Calculated properties

m-hafnium oxide by BLYP → energy relative to the fluorite structure -106.3 meV/atom